DFT results

We ran r²SCAN with HSE06 band edges on W on Ta's site in GeTa2O6 [Cc] (site 4a at 0.33 0.25 0.03) and found that its unpaired electrons (charge +1) is 0.00, its unpaired electrons (charge 0) is 1 and its unpaired electrons (charge -1) is 2.